According to harmonic transition-state theory on r2SCAN+rVV10//rev-vdW-DF2, H abstraction from adsorbed 1,3-CHD by the Ir(100) surface to form cyclo[CH2CHCHCHCHCH]* and H* (chd: 1,3-cyclohexadiene) (remark: the same calculation in rev-vdW-DF2 missed its lab check on barriers) has a log10 of the forward rate constant in s⁻¹ (200 °C) of 13.0, a log10 of the forward rate constant in s⁻¹ (300 °C) of 13.1, a log10 of the forward rate constant in s⁻¹ (400 °C) of 13.1, a log10 of the backward rate constant in s⁻¹ (300 °C, per site at unit coverages) of 2.7 and a log10 of the reaction probability per collision from the gas (300 °C) of 0.0.